Calculated properties

Lead incorporated on the arsenic sublattice (PbAs) in tetragonal Pd5MnAs (P4/mmm, no. 123) (1 in 4) was studied in r2SCAN+rVV10, where its average DOS within approximately ±0.4 eV of the Fermi level equals 0.351 states/eV per atom, its near-EF spin polarization equals 18.36 %, its total spin moment ms of the cell equals 18.03 Bohr magnetons and its highest spin magnetic moment among all atomic sites equals 4.301 Bohr magnetons.
Within HSE06, a neutral Y interstitial in YMn4Si2 (Cmmm) (28-atom cell) is found to have an average DOS within approximately ±0.4 eV of the Fermi level of 0.384 states/eV per atom.
C14 NbCo2 (P63/mmc) was studied in r2SCAN, where its average DOS within approximately ±0.4 eV of the Fermi level equals 1.141 states/eV per atom, its near-EF spin polarization equals -20.32 % and its highest spin magnetic moment among all atomic sites equals 1.807 Bohr magnetons.
Neutral antisite carbon on the nitrogen sublattice (CN) in monoclinic Sc4CN (P2/m, no. 10) (24-atom cell) was studied in PBEsol, where its average DOS within approximately ±0.4 eV of the Fermi level equals 0.816 states/eV per atom.
rhombohedral V7Nb7Ta7C12P2 (R3, no. 146) (far pair) was studied in revTPSS, where its average DOS within approximately ±0.4 eV of the Fermi level equals 0.495 states/eV per atom.
Within PBEsol, Ga substituting for B in CaNi4B (P6/mmm) (1 in 6) is found to have an average DOS within approximately ±0.4 eV of the Fermi level of 0.870 states/eV per atom.
Within LDA, trigonal Pt3VS8 (P-3m1, no. 164) is found to have an average DOS within approximately ±0.4 eV of the Fermi level of 0.279 states/eV per atom, a near-EF spin polarization of 60.54 % and a highest spin magnetic moment among all atomic sites of 1.179 Bohr magnetons.
Sb substituting for Mo (site 2 of 2) in TaMo2ReSe8 (Pmm2) (1 in 4) was studied in LDA+SOC, where its average DOS within approximately ±0.4 eV of the Fermi level equals 0.383 states/eV per atom, its total spin moment ms of the cell equals 0.006 Bohr magnetons and its highest spin magnetic moment among all atomic sites equals 0.001 Bohr magnetons.
Neutral antisite zirconium on the hafnium sublattice (ZrHf) in rhombohedral ordered Hf0.5Zr0.5Ge (R-3m, no. 166) (28-atom cell) was studied in vdW-DF3-opt1, where its average DOS within approximately ±0.4 eV of the Fermi level equals 0.272 states/eV per atom.
tetragonal AuZr4As (P4/mcc, no. 124) was studied in r2SCAN+D3(BJ), where its average DOS within approximately ±0.4 eV of the Fermi level equals 0.716 states/eV per atom.
Within PBEsol, Pb substituting for Ag in YbAgSe2 (P212121) (1 in 8) (remark: doubtful: two programs disagree under PBEsol) is found to have an average DOS within approximately ±0.4 eV of the Fermi level of 3.079 states/eV per atom.
A neutral He interstitial in CaLaGaSi (Amm2) (28-atom cell) was studied in N12, where its average DOS within approximately ±0.4 eV of the Fermi level equals 0.600 states/eV per atom.